| Formula | Space group | Case | Functional | Remark | E_surf [J m⁻²] |
|---|---|---|---|---|---|
| (101)-oriented monoclinic Sc2Hf3N4 surface | C2/m | - | r2SCAN | - | 1.66 |
| (010)-oriented ferrielectric CuInP2S6 surface | - | - | r2SCAN | perhaps lowered by a distortion | 0.32 |
| (100)-oriented tetragonal Ga4SnSb2Se surface | I-42m | - | r2SCAN+rVV10 | - | 0.69 |
| (301)-oriented orthorhombic As2S3 surface | Pnma | - | r2SCAN+rVV10 | - | 0.24 |
| (10-17)-oriented rhombohedral Pt2AuPb4 surface | R-3m | - | r2SCAN | - | 0.64 |
| (100)-oriented orthorhombic Co3Ga2Ge surface | Cmmm | - | r2SCAN | - | 1.35 |
| (01-12)-oriented rhombohedral Sr2Pd3In surface | R-3m | - | r2SCAN | - | 0.82 |
| MnPd7Ge2 | I4/mmm | (103) surface | r2SCAN | - | 1.36 |